{"compound": "gaseous AlMe(iBu)", "system": "name: isobutyl(methyl)aluminium", "method": "binary-encounter-Bethe (BEB) theory on G0W0 levels//ωB97X-D3(BJ)", "remark": "not checked against measurements", "total electron-impact ionization cross section at 50 eV [Å²]": 18.6, "total electron-impact ionization cross section at 70 eV [Å²]": 19.2, "total electron-impact ionization cross section at 100 eV [Å²]": 18.2, "total electron-impact ionization cross section at 200 eV [Å²]": 13.9, "total electron-impact ionization cross section at 500 eV [Å²]": 7.93, "total electron-impact ionization cross section at 1000 eV [Å²]": 4.75}
{"compound": "amorphous In-Ga-Zn oxide (In:Ga:Zn = 2:1:1)", "system": "In atom (bonded to 6 O; 3.60 Å from the defect) at an O vacancy (charge +2; the missing O was bonded to 1 In and 2 Ga; nearest metals Ga at 1.7 Å, Ga at 2.2 Å, In at 2.3 Å, Zn at 3.1 Å and In at 3.3 Å)", "method": "DFT (r2SCAN)", "remark": "not checked against measurements; a learned potential made the glass; includes a lasting rearrangement of the glass; without the cell's charged background, about 0.2 eV higher per unit of positive charge; with the core hole its sign may differ", "initial-state In 1s binding-energy shift (relative to its element's mean in the defect-free film) [eV]": -0.23, "initial-state In 1s binding-energy shift (relative to the same atom without the defect) [eV]": -0.27}
{"compound": "gaseous SiFBr", "system": "name: bromofluorosilylene", "method": "binary-encounter-Bethe (BEB) theory on Hartree-Fock orbitals with an ωB97M-V threshold", "remark": "this method missed its lab check", "peak total electron-impact ionization cross section [Å²]": 7.70}
{"compound": "rutile TiO2", "system": "substitutional Pd impurity at the Ti site (PdTi), charge -1, spin 1/2, about D2h symmetry, nucleus: O with 2 Ti at 1.88 to 1.97 Å and 1 Pd at 2.02 Å, 2.02 Å from the atom with the most spin, mean of 4 alike", "method": "r2SCAN on HSE06 geometries", "quadrupole coupling eQVzz/h of ¹⁷O [MHz]": -5.67, "net spin on the atom (in its Voronoi cell) [electrons]": 0.008}
{"compound": "interstitial H near the HfO2/GaN(0001) interface", "system": "depth 1.0 Å in amorphous HfO2 from interface 1 (Ga-polar (0001) GaN/a-HfO2), q = +1: bonded to 1 O, q = -1: bonded to 2 Hf", "method": "hybrid DFT (HSE06)", "remark": "one site in one model; a metastable level; the H stays a proton, with its electrons on the stack's own atoms; not converged with the cell's size; this method missed its lab check; includes rebonding", "mass-weighted displacement ΔQ between the charge states (0/-1) [amu^½ Å]": 24.7}
{"compound": "zinc-blende ZnS(110), with one H2S for each top Zn, a third of them split into SH and H", "system": "band of the bend of SH bonded to Zn (one mode per cell) at the reacting site before the step S-H* + MoO2Cl2 → S-MoO2Cl* + HCl, 1.2 nm² cell", "method": "DFT (PBEsol)", "remark": "not checked against measurements; rough, from few k-points", "infrared intensity (per cell, summed over both in-plane directions) [km/mol]": 19}
{"compound": "fluorine-terminated silicon (110) with one Si-F bond per top-layer atom", "system": "etch step (*Si)(*SiF)SiF2 + F2(g) → (*Si)SiF3 + *SiF2 (F2 breaking the Si-Si chain bond; once the site has reacted with 1 F2), computational cell spanning 1.25 nm² in the surface plane", "method": "r2SCAN+rVV10", "remark": "its k-points omit Γ, so the gap may be too wide", "calculated gap of the thin slab with its surface states (before the step) [eV]": 2.02, "calculated gap of the thin slab with its surface states (at the transition state) [eV]": 0.76}
{"compound": "gaseous ZnEtF", "system": "name: ethylfluorozinc", "method": "binary-encounter-Bethe (BEB) theory on G0W0 levels//ωB97X-D3(BJ)", "remark": "not checked against measurements", "electron energy at the peak of the ionization cross section [eV]": 92}
{"compound": "indium gallium oxide (amorphous, 1 In per 2 Ga)", "system": "In atom (with a share of the trapped electrons; neighbours O at 2.16, 2.23, 2.31, 2.31 and 2.51 Å; nearest metal Ga at 2.61 Å; 3.75 Å from the defect) at interstitial H (charge -1; as a hydroxyl; nearest metals Ga at 2.3 Å, In at 2.5 Å, In at 2.5 Å, In at 2.8 Å and Ga at 3.1 Å)", "method": "LAK ΔSCF on r2SCAN geometries", "remark": "not checked against measurements; a learned potential made the glass; metals trap two of the electrons, and in HSE06 such forms are almost never as stable as charge +1; includes a lasting rearrangement of the glass; without the cell's charged background, about 0.2 eV higher per unit of positive charge", "core-level In 3d binding-energy shift (relative to its element's mean in the defect-free film) [eV]": -0.35}
{"compound": "AlH(CH3)2/NiAl(100) (Al-terminated)", "method": "r2SCAN+rVV10//rev-vdW-DF2", "remark": "the same calculation in rev-vdW-DF2 missed its lab check; some starts fell apart, so it may be short-lived", "adsorption energy (negative if bound) [eV]": -2.44, "formation energy (against Al(s), CH4(g) and H2(g)) [eV]": -0.48}
{"compound": "Cu2O(111) slab with 7.3 HBr per nm² adsorbed on its originally bare surface", "system": "removal of one surface atom as H2O(g), simulation cell with a 1.24 nm² cross-section parallel to the surface", "method": "r2SCAN+rVV10", "remark": "not checked against measurements; a rebuilt layer, which a real surface needn't reach; an upper bound", "removal energy (at the easiest site found, with any ligands taken from the surface) [eV]": 0.56}
{"compound": "orthorhombic ordered Mg0.5Zn0.5O", "space_group": "Pmc2_1, #26", "system": "substitutional P impurity at the Mg site (PMg), ordered structure, atoms exchanged with the bulk elements", "method": "r2SCAN with HSE06 band edges", "remark": "an unsure finite-size correction; not checked against measurements", "formation energy with Fermi level in mid gap [eV]": 0.94, "most stable charge with Fermi level in mid gap [e]": 3}
{"compound": "cubic MgO (magnesium oxide)", "space_group": "Fm-3m, #225", "system": "O knock-on, E_PKA = 81 eV, one run, T = 0 K, 184 atoms, CN = 6 (Mg), initial velocity along [0.63 1 -0.58], 40° off the PKA→bonded neighbor vector, impact parameter b = 0.9 Å to Mg 3.5 Å ahead", "method": "r2SCAN molecular dynamics", "potential energy over the perfect crystal's (at 2.52 fs) [eV]": 4.22, "potential energy over the perfect crystal's (at 3.62 fs) [eV]": 8.58, "potential energy over the perfect crystal's (at 5.5 fs) [eV]": 15.33, "potential energy over the perfect crystal's (at 8.3 fs) [eV]": 19.73, "potential energy over the perfect crystal's (at 12.49 fs) [eV]": 20.87, "potential energy over the perfect crystal's (at 18.54 fs) [eV]": 35.19}
{"compound": "non-crystalline In–Ga–Zn oxide with [In]:[Ga]:[Zn] = 1:4:1", "system": "O atom (neighbours Ga at 1.79 Å (which has 4 O), Ga at 1.84 Å (4 O), Ga at 1.93 Å (5 O); 2.23 Å from the defect) at an O vacancy (charge +2; the missing O was bonded to 3 Ga; nearest metals Ga at 2.4 Å, Ga at 2.7 Å, Ga at 2.9 Å, Ga at 3.3 Å and Ga at 3.5 Å)", "method": "HSE06 on r2SCAN geometries", "remark": "such values missed their lab check; a learned potential made the glass", "quadrupole coupling C_Q of ¹⁷O [MHz]": 5.79, "field-gradient asymmetry η": 0.36}
{"compound": "beta-Ga2O3", "space_group": "C2/m, #12", "system": "C-Ge pair (CO–GeGa), charge 0, spin 1/2, on the Ga site with 4 O at a mean 1.84 Å and the O site with 3 Ga at a mean 1.87 Å, about C1 symmetry, nucleus: Ga with 3 O at 1.85 to 1.90 Å and 1 C at 1.89 Å, 1.89 Å from the atom with the most spin", "method": "DD-PBE0 on HSE06 geometries", "remark": "the isotropic part lacks core polarization", "isotropic ⁶⁹Ga hyperfine coupling a [MHz]": -171, "axial ⁶⁹Ga hyperfine coupling b (A∥ = a + 2b) [MHz]": 5.44}
{"compound": "indium zinc oxide (amorphous, 2 In per 1 Zn)", "system": "O atom (bonded to 3 In and 1 Zn; to 2 In and 1 Zn without the defect; 3.61 Å from the defect) at an O vacancy holding two H (charge +2; as one H on metal and a hydroxyl; the missing O was bonded to 2 In and 2 Zn; nearest metals Zn at 2.2 Å, In at 2.2 Å, Zn at 2.3 Å, In at 2.6 Å and In at 2.9 Å)", "method": "HSE06 on r2SCAN geometries", "remark": "such values missed their lab check; a learned potential made the glass; includes a lasting rearrangement of the glass", "quadrupole coupling C_Q of ¹⁷O [MHz]": 3.60}
{"compound": "monoclinic HfO2", "space_group": "P2_1/c, #14", "system": "vacancy-H pair (V(O)–H(i)), at the O site with 3 Hf neighbors (average distance 2.08 Å), spin moment 0 μB in the +1 charge state and 1 μB in the 0 charge state", "method": "HSE06 + one-dimensional multiphonon theory", "remark": "one charge is never the lowest (negative U); from an extrapolated curve; other routes probably dominate; near or past the s-wave limit, so it only shows fast capture; such values missed their lab check badly, and real capture can be far faster", "direct multiphonon capture cross-section at 300 K (electron capture at charge +1) [cm²]": 9.3e-15, "direct multiphonon capture cross-section at 150 K (electron capture at charge +1) [cm²]": 1.6e-14, "direct multiphonon capture coefficient at 300 K (electron capture at charge +1) [cm³/s]": 8.7e-08, "activation energy of the capture cross-section near 300 K (electron capture at charge +1) [eV]": -0.02}
{"compound": "diamond(111) bearing one H atom on each of its top C atoms", "system": "etch step (*C)3CH + HF(g) → (*C)2CHF + *CH (HF breaking the C-C back bond), computational cell spanning 0.88 nm² in the surface plane", "method": "HSE06-D3(BJ)//r2SCAN+rVV10 with a ωB97M-V cluster correction", "remark": "r2SCAN+rVV10 missed its lab check on barriers", "activation barrier (from the adsorbed state) [eV]": 5.76, "transition-state energy (relative to the separated reactants) [eV]": 5.66, "reverse barrier [eV]": 0.61}
{"compound": "α-quartz GeO2", "space_group": "P3_121, #152", "system": "F-Si pair (FO–SiGe), charge 0, spin 1/2, about C1 symmetry, nucleus: Si with 1 F at 1.60 Å and 3 O at 1.60 to 1.62 Å, part of the defect, 3.58 Å from the atom with the most spin", "method": "hybrid DFT (HSE06)", "remark": "this charge is never the stable one", "net spin on the atom (in its Voronoi cell) [electrons]": 0.001}
{"compound": "ordered In0.75Al0.25As", "space_group": "P-43m", "system": "bromine replacing arsenic, chemically ordered alloy", "method": "DD-RSH-CAM", "distance from the Br atom to its nearest neighbour, Al (charge +2) [Å]": 2.66, "displacement of the Br atom from the lattice site (charge +2) [Å]": 0.06}
{"compound": "thermal ALD of Rh on Rh(100) from Rh(cod)Cp, then O2, then H2", "system": "doses: 10 Pa for 2 s then 100 Pa for 10 s then 100 Pa for 10 s, with 5 s purges, cod: 1,5-cyclooctadiene", "method": "a mean-field microkinetic model on RPBE//rev-vdW-DF2 (worse than guessing on published processes)", "remark": "this model missed its lab check; the model has no sink for the precursor's carbon, so any that stays limits growth; saturation is unsure, as dense layers rebuild the surface; no growth of Rh; that may be false, as this functional puts deposition too far uphill", "net Rh growth per cycle (100 °C) [atoms/nm²]": 0.00, "net Rh growth per cycle (200 °C) [atoms/nm²]": 0.00, "net Rh growth per cycle (300 °C) [atoms/nm²]": 0.00}
{"compound": "β-Si3N4(0001) with 6.0 NH2 and 6.0 NH per nm²", "system": "etch step (*N)2(*NH)Si(OH) + HF(g) + H2O(g) → (*N)2(*NH)SiF + H2O(g) + H2O(g) (HF replacing OH, with H2O as the proton's relay), 1.50 nm² cell", "method": "rev-vdW-DF2//r2SCAN+rVV10", "remark": "r2SCAN+rVV10 missed its lab check on barriers; a higher saddle may lie on the way", "activation barrier (from the adsorbed state) [eV]": 1.63, "transition-state energy (relative to the separated reactants) [eV]": 0.35, "reverse barrier (from the adsorbed products) [eV]": 1.51}
{"compound": "atomic Cl on Si-terminated NiSi2(111) with 9.5 Cl per nm² preadsorbed", "system": "1.15 nm² of surface per periodic cell", "method": "RPBE//rev-vdW-DF2", "remark": "the same calculation in rev-vdW-DF2 missed its lab check on clean surfaces; the surface itself rearranges", "adsorption energy (negative if bound) [eV]": -1.61, "change in adsorption energy from the clean surface (positive if weaker) [eV]": 1.61}
{"compound": "amorphous HfO2 between TiN(001) electrodes", "system": "Hf atom (bonded to 6 O at 2.01 to 2.78 Å, 1 F at 2.14 Å and 1 N at 2.73 Å; bonded to the added F; 2.8 Å into the amorphous HfO2 from the electrode's outer plane) at F on O's site (2.0 Å into the amorphous HfO2 from the electrode's outer plane) in a stack", "method": "PBEsol ΔSCF on r2SCAN geometries", "remark": "atoms' shifts narrowly missed their lab check; one small model of the interface; the stack has a lower, rebuilt form; a final state screened by an electron from the metal, up to 1 eV under the poorly screened one; the frozen core made Hf's shifts 21% too large in test molecules", "core-level Hf 4f binding-energy shift (relative to the same atom without the defect) [eV]": 0.27, "initial-state part of the Hf 4f shift (relative to the same atom without the defect) [eV]": 0.42, "final-state (screening) part of the Hf 4f shift (relative to the same atom without the defect) [eV]": -0.15}